Q: What does r²SCAN + SOC give for copper(III) oxide (Cu₂O₃) in Fdd2, no. 43 (remark: The undoped crystal's own electrons and holes change the coefficient by 10 μV/K or more up to 10¹⁸ per cm³ at 300 K, up to 10²⁰ at 600 K and up to 10²¹ at 900 K, and the second set's often at heavier doping and lower temperature too. Those values, of which some even have their sign reversed, hang on the gap, and on giving electrons and holes the same relaxation time. r2SCAN usually makes a gap too narrow. HSE06 gives these bands a gap of 1.52 eV; The holes are so heavy that they may hop rather than move in bands, which the calculation assumes)?
A: The intrinsic carrier concentration ni at room temperature is 1.9e+17 per cm³, the intrinsic carrier concentration ni at T = 600 K is 2.8e+19 per cm³ and the intrinsic carrier concentration ni at T = 900 K is 1.8e+20 per cm³.

Q: What does r²SCAN + SOC give for holes in KAs4O6Cl in P6/mmm?
A: The thermoelectric power at 900 K and a carrier density of 1e+18 cm⁻³ is 793 μV/K, the thermoelectric power at 900 K and a carrier density of 1e+19 cm⁻³ is 595 μV/K, the thermoelectric power at 900 K and a carrier density of 1e+20 cm⁻³ is 396 μV/K and the thermoelectric power at 900 K and a carrier density of 1e+21 cm⁻³ is 198 μV/K.

Task: estimate the r²SCAN + SOC result for CB electrons in Ag2 Ba1 Ge1 S2 Se2 in C2, no. 5 (remark: The undoped crystal's own electrons and holes change the coefficient by 10 μV/K or more up to 10¹⁸ per cm³ at 900 K, and the second set's often at heavier doping and lower temperature too. Those values hang on the gap, and on giving electrons and holes the same relaxation time. r2SCAN usually makes a gap too narrow. HSE06 gives these bands a gap of 1.29 eV).
Answer: thermoelectric power at room temperature and a carrier density of 1e+18 cm⁻³ -427 μV/K, thermoelectric power at room temperature and a carrier density of 1e+19 cm⁻³ -235 μV/K, thermoelectric power at room temperature and a carrier density of 1e+20 cm⁻³ -82 μV/K and thermoelectric power at room temperature and a carrier density of 1e+21 cm⁻³ -34 μV/K

Task: estimate the HSE06 + SOC result for hole carriers in Ba1 Ge1 Mg1 in P4/nmm, no. 129.
Answer: maximum S²σ/τ at room temperature 3.2 ×10¹⁰ W/(m K² s), maximum S²σ/τ at 600 K 9.1 ×10¹⁰ W/(m K² s) and maximum S²σ/τ at 900 K 15 ×10¹⁰ W/(m K² s)